Computed values

Within DFT-r2SCAN, hexagonal Ba2O6RhTa (space group P6_3/mmc) is found to have a rms displacement along one axis at 298 K (Ba) of 0.081 Å, a rms displacement along one axis at 298 K (Rh) of 0.052 Å, a rms displacement along one axis at 298 K (Ta) of 0.052 Å and a rms displacement along one axis at 298 K (O) of 0.082 Å.

cubic O7Ru2Tb2 (space group Fd-3m) was studied in DFT-r2SCAN, where its rms displacement along one axis at 298 K (Tb) equals 0.074 Å, its rms displacement along one axis at 298 K (Ru) equals 0.052 Å and its rms displacement along one axis at 298 K (O) equals 0.071 Å.

Within DFT-r2SCAN, trigonal Cr2S3 (space group P-31c) is found to have a rms displacement along one axis at 298 K (Cr) of 0.072 Å and a rms displacement along one axis at 298 K (S) of 0.076 Å.

tetragonal K4MoO12U3 (space group I4/mmm) was studied in r²SCAN+U, where its rms displacement along one axis at 298 K (K) equals 0.116 Å, its rms displacement along one axis at 298 K (U) equals 0.051 Å, its rms displacement along one axis at 298 K (Mo) equals 0.059 Å and its rms displacement along one axis at 298 K (O) equals 0.115 Å.

Within DFT-r2SCAN, rhombohedral Ga3O7P (space group R3m) is found to have a rms displacement along one axis at 298 K (Ga) of 0.066 Å, a rms displacement along one axis at 298 K (P) of 0.067 Å and a rms displacement along one axis at 298 K (O) of 0.092 Å.

Within DFT-r2SCAN, defect chalcopyrite Al2HgS4 is found to have a rms displacement along one axis at 298 K (Hg) of 0.140 Å, a rms displacement along one axis at 298 K (Al) of 0.102 Å and a rms displacement along one axis at 298 K (S) of 0.107 Å.

Within r²SCAN+rVV10, monoclinic ClH2HoO2 (space group P2_1/m) is found to have a rms displacement along one axis at 298 K (Ho) of 0.079 Å, a rms displacement along one axis at 298 K (O) of 0.088 Å, a rms displacement along one axis at 298 K (H) of 0.161 Å and a rms displacement along one axis at 298 K (Cl) of 0.106 Å.

Within DFT-r2SCAN, G-phase Al16Ni7Sc6 is found to have a rms displacement along one axis at 298 K (Sc) of 0.080 Å, a rms displacement along one axis at 298 K (Ni) of 0.080 Å and a rms displacement along one axis at 298 K (Al) of 0.074 Å.

Within r²SCAN+U, trigonal AgF6NiRu (space group P-31c) is found to have a rms displacement along one axis at 298 K (Ag) of 0.123 Å, a rms displacement along one axis at 298 K (Ni) of 0.111 Å, a rms displacement along one axis at 298 K (Ru) of 0.105 Å and a rms displacement along one axis at 298 K (F) of 0.139 Å.

zeolite ABW-type LiZnAsO4·H2O was studied in DFT-r2SCAN, where its rms displacement along one axis at 298 K (Li) equals 0.127 Å, its rms displacement along one axis at 298 K (Zn) equals 0.107 Å, its rms displacement along one axis at 298 K (H) equals 0.284 Å, its rms displacement along one axis at 298 K (As) equals 0.093 Å and its rms displacement along one axis at 298 K (O) equals 0.141 Å.

Within DFT-r2SCAN, tetragonal CoIn8Y2 (space group P4/mmm) is found to have a rms displacement along one axis at 298 K (Y) of 0.084 Å, a rms displacement along one axis at 298 K (Co) of 0.087 Å and a rms displacement along one axis at 298 K (In) of 0.097 Å.

Within DFT-r2SCAN, beta-BiNbO4 is found to have a rms displacement along one axis at 298 K (Bi) of 0.088 Å, a rms displacement along one axis at 298 K (Nb) of 0.067 Å and a rms displacement along one axis at 298 K (O) of 0.096 Å.

monoclinic Cl6InK2Na (space group P2_1/c) was studied in r²SCAN+rVV10, where its rms displacement along one axis at 298 K (K) equals 0.180 Å, its rms displacement along one axis at 298 K (Na) equals 0.151 Å, its rms displacement along one axis at 298 K (In) equals 0.121 Å and its rms displacement along one axis at 298 K (Cl) equals 0.164 Å.

Within DFT-r2SCAN, cubic BiNiTm (space group F-43m) is found to have a rms displacement along one axis at 298 K (Tm) of 0.074 Å, a rms displacement along one axis at 298 K (Ni) of 0.082 Å and a rms displacement along one axis at 298 K (Bi) of 0.071 Å.

Within DFT-r2SCAN, monoclinic AsLaO3 (space group P2_1/c) is found to have a rms displacement along one axis at 298 K (La) of 0.077 Å, a rms displacement along one axis at 298 K (As) of 0.074 Å and a rms displacement along one axis at 298 K (O) of 0.100 Å.

Ba3ZnO4 (space group R-3c) was studied in DFT-r2SCAN, where its rms displacement along one axis at 298 K (Ba) equals 0.094 Å, its rms displacement along one axis at 298 K (Zn) equals 0.094 Å and its rms displacement along one axis at 298 K (O) equals 0.112 Å.

Within r²SCAN+rVV10, orthorhombic Cs2HfS3 (space group Cmcm) is found to have a rms displacement along one axis at 298 K (Cs) of 0.163 Å, a rms displacement along one axis at 298 K (Hf) of 0.106 Å and a rms displacement along one axis at 298 K (S) of 0.154 Å.

Within DFT-r2SCAN, BeAl2S4 (space group I-42m) is found to have a rms displacement along one axis at 298 K (Be) of 0.098 Å, a rms displacement along one axis at 298 K (Al) of 0.086 Å and a rms displacement along one axis at 298 K (S) of 0.088 Å.

Within DFT-r2SCAN, tetragonal Au4Sc (space group I4/m) is found to have a rms displacement along one axis at 298 K (Sc) of 0.080 Å and a rms displacement along one axis at 298 K (Au) of 0.087 Å.

Within r²SCAN+rVV10, tetragonal ordered AgIn0.5Ga0.5Se2 (space group I-4) is found to have a rms displacement along one axis at 298 K (Ag) of 0.202 Å, a rms displacement along one axis at 298 K (In) of 0.133 Å, a rms displacement along one axis at 298 K (Ga) of 0.124 Å and a rms displacement along one axis at 298 K (Se) of 0.140 Å.

Ru2CrGe (space group Fm-3m) was studied in DFT-r2SCAN, where its rms displacement along one axis at 298 K (Ru) equals 0.052 Å, its rms displacement along one axis at 298 K (Cr) equals 0.055 Å and its rms displacement along one axis at 298 K (Ge) equals 0.060 Å.

Within r²SCAN+rVV10, monoclinic Ca6SSe5 (space group C2/m) is found to have a rms displacement along one axis at 298 K (Ca) of 0.094 Å, a rms displacement along one axis at 298 K (Se) of 0.088 Å and a rms displacement along one axis at 298 K (S) of 0.091 Å.

trigonal AlO6ScTe (space group P-31c) was studied in DFT-r2SCAN, where its rms displacement along one axis at 298 K (Sc) equals 0.064 Å, its rms displacement along one axis at 298 K (Al) equals 0.061 Å, its rms displacement along one axis at 298 K (Te) equals 0.050 Å and its rms displacement along one axis at 298 K (O) equals 0.068 Å.

Within DFT-r2SCAN, TiFeIrGa (space group F-43m) is found to have a rms displacement along one axis at 298 K (Ti) of 0.057 Å, a rms displacement along one axis at 298 K (Fe) of 0.060 Å, a rms displacement along one axis at 298 K (Ir) of 0.053 Å and a rms displacement along one axis at 298 K (Ga) of 0.062 Å.

triclinic Al2Cs2O9P2 (space group P-1) was studied in DFT-r2SCAN, where its rms displacement along one axis at 298 K (Cs) equals 0.150 Å, its rms displacement along one axis at 298 K (Al) equals 0.101 Å, its rms displacement along one axis at 298 K (P) equals 0.100 Å and its rms displacement along one axis at 298 K (O) equals 0.139 Å.

Within r²SCAN+rVV10, orthorhombic BaS4Tb2 (space group Pnma) is found to have a rms displacement along one axis at 298 K (Ba) of 0.092 Å, a rms displacement along one axis at 298 K (Tb) of 0.085 Å and a rms displacement along one axis at 298 K (S) of 0.090 Å.

Within DFT-r2SCAN, cubic Cr3Si (space group Pm-3n) is found to have a rms displacement along one axis at 298 K (Cr) of 0.053 Å and a rms displacement along one axis at 298 K (Si) of 0.058 Å.

Within DFT-r2SCAN, orthorhombic B4Ti3 (space group Immm) is found to have a rms displacement along one axis at 298 K (Ti) of 0.048 Å and a rms displacement along one axis at 298 K (B) of 0.059 Å.

AlRhF6 (space group R-3) was studied in DFT-r2SCAN, where its rms displacement along one axis at 298 K (Al) equals 0.069 Å, its rms displacement along one axis at 298 K (Rh) equals 0.062 Å and its rms displacement along one axis at 298 K (F) equals 0.090 Å.

Within r²SCAN+U, monoclinic CaMoO6Sb (space group C2/c) is found to have a rms displacement along one axis at 298 K (Ca) of 0.095 Å, a rms displacement along one axis at 298 K (Mo) of 0.081 Å, a rms displacement along one axis at 298 K (Sb) of 0.077 Å and a rms displacement along one axis at 298 K (O) of 0.093 Å.

Ti2GaC MAX phase (space group P63/mmc) was studied in DFT-r2SCAN, where its rms displacement along one axis at 298 K (Ti) equals 0.055 Å, its rms displacement along one axis at 298 K (Ga) equals 0.092 Å and its rms displacement along one axis at 298 K (C) equals 0.062 Å.

Within DFT-r2SCAN, tetragonal Bi2ClLuO4 (space group P4/mmm) is found to have a rms displacement along one axis at 298 K (Lu) of 0.076 Å, a rms displacement along one axis at 298 K (Bi) of 0.074 Å, a rms displacement along one axis at 298 K (O) of 0.084 Å and a rms displacement along one axis at 298 K (Cl) of 0.128 Å.